Calculations on the point defect H(i) in TiBi2TeO8 in P-1 with the study of a defect in HSE06 (with r2SCAN's lattice and size correction) yield a depth of the hydrogen interstitial donor level below the conduction band edge, from HSE06 of 0.39 eV, an EA − E_VBM of the defect (HSE06) of 3.03 eV, a deepest defect level from the nearest band edge (HSE06) of 0.39 eV and a HSE06 formation energy of H_i⁺ at the VBM (H2 gas reference) of -2.28 eV.
Calculations on the point defect H(i) in W2Li3N5 in Cmc21 with the study of a defect in HSE06 (with r2SCAN+rVV10's lattice and size correction) yield a depth of the hydrogen interstitial donor level below the conduction band edge, from HSE06 of 0.16 eV, a deepest defect level from the nearest band edge (HSE06) of 0.16 eV and a HSE06 formation energy of H_i⁺ at the VBM (H2 gas reference) of -1.61 eV.
Calculations on the point defect H(i) in Cd3Pm2F12 in P-3 with a hydrogen-like model (on r2SCAN+rVV10's band mass) (remark: a hydrogen-like estimate; 4f levels left out) yield a depth of the hydrogen interstitial donor level below the conduction band edge, from HSE06 of 0.10 eV and a deepest defect level from the nearest band edge (HSE06) of 0.10 eV.
Calculations on the point defect H(i) in olivine-type GaYCaO4 with the study of a defect in HSE06 (on r2SCAN+rVV10's structures) yield a depth of the hydrogen interstitial donor level below the conduction band edge, from HSE06 of 1.40 eV, an EA − E_VBM of the defect (HSE06) of 4.01 eV and a deepest defect level from the nearest band edge (HSE06) of 1.40 eV.
Calculations on interstitial H in LaInTi2Sb2O12 in P312 with the study of a defect in HSE06 (on r2SCAN's structures) yield a depth of the hydrogen interstitial donor level below the conduction band edge, from HSE06 of 0.44 eV and a deepest defect level from the nearest band edge (HSE06) of 0.44 eV.
Calculations on the point defect H(i) in Mo2HgCaO8 in I-4 with a hydrogen-like model (on r2SCAN+rVV10's band mass) (remark: a hydrogen-like estimate) yield a depth of the hydrogen interstitial donor level below the conduction band edge, from HSE06 of 0.05 eV and a deepest defect level from the nearest band edge (HSE06) of 0.05 eV.